Calculated properties

Crystal	Space group	Case	Functional	Remark	Δρ_0,avg/c in the dilute limit [μΩ cm per at.%]
RhSi	Pnma	titanium-on-silicon substitution	RPBE + defect scattering theory	not checked against measurements; only the initial slope, as a whole at.% may add far less	86.2